DFT results

Q: What does r2SCAN+rVV10 give for the reaction Al(CH3)3(g) → Al(CH3)2* + CH3* (dissociative adsorption; Al(CH3)2 goes to the As atom and CH3 to the Ga atom) at the two atoms of one dimer (bare Ga and bare As) on bare GaAs(001)c(4×4)α slab (dimer located midway along its block, lateral cell area 1.28 nm²)?
A: The Al–As distance for the bond formed in the reaction, in the product is 2.49 Å and the C–Ga distance for the bond formed in the reaction, in the product is 1.96 Å.